{"compound": "Cu4GeSb3", "space_group": "Pm-3m", "method": "MN12-SX", "remark": "doubtful", "density of states within about 0.2 eV of the Fermi level [states/eV per atom]": 0.357}
{"compound": "orthorhombic manganese tetraboride", "space_group": "Immm, #71", "system": "under biaxial strain of -1.2% in the (100) plane", "method": "DFT-r2SCAN", "density of states within about 0.2 eV of the Fermi level [states/eV per atom]": 0.098, "spin polarisation near the Fermi level [%]": -23.99, "largest spin moment on one atom [μB]": 0.706, "energy relative to the unstrained cell [meV/atom]": 5.468, "mean in-plane stress, positive in tension [GPa]": -9.997}
{"compound": "SrMgAg5", "space_group": "I-4m2", "system": "+1% biaxial strain in the (001) plane, other dimensions held", "method": "r2SCAN+SOC", "density of states within about 0.2 eV of the Fermi level [states/eV per atom]": 0.366}
{"compound": "NiTe2", "space_group": "R-3m", "method": "r2SCAN+D3(BJ)", "density of states within about 0.2 eV of the Fermi level [states/eV per atom]": 0.567, "mean Fermi velocity [10⁵ m/s]": 4.679}
{"compound": "PtCu3", "space_group": "Pm-3m", "method": "rSCAN", "density of states within about 0.2 eV of the Fermi level [states/eV per atom]": 0.408}
{"compound": "monoclinic Mg2Sn2HgTe5 (magnesium tin mercury telluride)", "space_group": "Cm, #8", "method": "DFT-PBEsol", "density of states within about 0.2 eV of the Fermi level [states/eV per atom]": 0.259}
{"compound": "orthorhombic SnCoRhBaSi", "space_group": "Imm2, #44", "system": "constrained to the SrRhCoSnSi lattice", "method": "vdW-DF2", "density of states within about 0.2 eV of the Fermi level [states/eV per atom]": 0.479}
{"compound": "GeSi6C", "space_group": "Amm2", "method": "DFT-PBEsol", "density of states within about 0.2 eV of the Fermi level [states/eV per atom]": 0.126}
{"compound": "hexagonal Mg-Ir-Pt-Al compound Mg4IrPtAl2", "space_group": "P-6m2, #187", "system": "under biaxial strain of +2% in the (0001) plane", "method": "DFT (LDA)", "density of states within about 0.2 eV of the Fermi level [states/eV per atom]": 0.501}
{"compound": "Pt3Ni", "space_group": "P63/mmc", "system": "at 8 GPa", "method": "PBEsol+SOC", "density of states within about 0.2 eV of the Fermi level [states/eV per atom]": 1.627, "largest spin moment on one atom [μB]": 0.469, "largest orbital moment on one atom, in size [μB]": 0.042}
{"compound": "MgScHf", "space_group": "I4mm", "method": "MS2", "density of states within about 0.2 eV of the Fermi level [states/eV per atom]": 0.727, "mean Fermi velocity [10⁵ m/s]": 2.920}
{"compound": "cubic Mo-Rh compound Mo3Rh", "space_group": "Pm-3n, #223", "method": "DFT-r2SCAN", "density of states within about 0.2 eV of the Fermi level [states/eV per atom]": 1.256}
{"compound": "orthorhombic Ti6CrSb2 (titanium chromium antimonide)", "space_group": "Amm2, #38", "method": "WC", "density of states within about 0.2 eV of the Fermi level [states/eV per atom]": 1.104}
{"compound": "rhombohedral Lu-Ni-Ga-Al compound LuNi4Ga2Al", "space_group": "R-3m, #166", "system": "under biaxial strain of -1% in the (10-10) plane", "method": "SG4", "density of states within about 0.2 eV of the Fermi level [states/eV per atom]": 0.491}
{"compound": "BaSrIr2O6", "space_group": "P3m1", "method": "MS2", "density of states within about 0.2 eV of the Fermi level [states/eV per atom]": 0.491}
{"compound": "orthorhombic TiVGe2 (titanium vanadium germanide)", "space_group": "Pmm2, #25", "system": "under biaxial strain of -1.5% in the (100) plane", "method": "DFT-r2SCAN", "density of states within about 0.2 eV of the Fermi level [states/eV per atom]": 0.625, "mean Fermi velocity [10⁵ m/s]": 4.014, "energy relative to the unstrained cell [meV/atom]": 4.089, "mean in-plane stress, positive in tension [GPa]": -2.189}
{"compound": "TaNb3AsP3", "space_group": "Cm", "system": "at 20 GPa", "method": "DFT-r2SCAN", "density of states within about 0.2 eV of the Fermi level [states/eV per atom]": 0.110}
{"compound": "L12 YPt3", "space_group": "Pm-3m", "method": "DFT (LDA)", "density of states within about 0.2 eV of the Fermi level [states/eV per atom]": 0.698, "mean Fermi velocity [10⁵ m/s]": 4.141}
{"compound": "trigonal CoRhAs2 (cobalt rhodium arsenide)", "space_group": "P-3m1, #164", "method": "DFT-HSE06", "density of states within about 0.2 eV of the Fermi level [states/eV per atom]": 0.435, "mean Fermi velocity [10⁵ m/s]": 6.793, "energy relative to the P21/m structure [meV/atom]": 50.67}
{"compound": "hexagonal ordered Hf2Sc0.5Ga0.5N", "space_group": "P-6m2, #187", "method": "LAK", "density of states within about 0.2 eV of the Fermi level [states/eV per atom]": 0.453}
{"compound": "SnSi8C", "space_group": "R3m", "method": "revTPSS", "remark": "doubtful", "density of states within about 0.2 eV of the Fermi level [states/eV per atom]": 0.133}
{"compound": "orthorhombic Hf4C3O", "space_group": "Cmmm, #65", "method": "DFT (LDA)", "density of states within about 0.2 eV of the Fermi level [states/eV per atom]": 0.225}
{"compound": "orthorhombic Fe-Co-Pt-Ni compound Fe3Co2PtNi2", "space_group": "Fmmm, #69", "method": "DFT-PBEsol", "density of states within about 0.2 eV of the Fermi level [states/eV per atom]": 0.810, "spin polarisation near the Fermi level [%]": -46.00, "shear modulus (Hill average) [GPa]": 106.6, "Young's modulus (Hill average) [GPa]": 276.4, "largest spin moment on one atom [μB]": 2.767, "Poisson's ratio (Hill average)": 0.296}
{"compound": "tetragonal Al5SiS4", "space_group": "I4/m, #87", "method": "DFT-HSE06", "remark": "doubtful: this method may have relaxed the cell to another structure than the given one", "density of states within about 0.2 eV of the Fermi level [states/eV per atom]": 0.185}